First-principles data

trigonal CsLaPbF6 (P31c, no. 159), P3 chemical order, 100% hetero-pairs / CAM-B3LYP (remark: doubtful: it includes the strain energy of another functional's geometry) / relative energy vs. the P3 ordering with 60% heteroatomic pairs: 11.06 meV/atom